Computed values

compound	symmetry	case	functional	remark	result
diamond cubic Si	-	Pt-F pair (Pt(Si)–Fᵢ), net spin 0 μB at charge +1 and 1 μB at charge 0, in a metastable form at charge +1	HSE06	such energies were too low in their lab check	vertical emission energy for radiative capture of an electron by the defect in charge state +1 0.44 eV; vertical photoionization energy for electron emission from charge state 0 0.67 eV; vertical transition energy for radiative hole capture, initial charge state 0 0.47 eV; vertical photoionization energy for hole emission from charge state +1 0.71 eV
monoclinic HfO2	P21/c	Si on Hf's site next to a vacancy of O, on the O site with 3 Hf neighbours at a mean 2.08 Å, net spin 1 μB at charge +1 and 0 μB at charge 0, in a metastable form at charge +1	r2SCAN	one charge is never the lowest (negative U); such energies were too low in their lab check	vertical emission energy for radiative capture of an electron by the defect in charge state +1 0.59 eV; vertical photoionization energy for electron emission from charge state 0 3.31 eV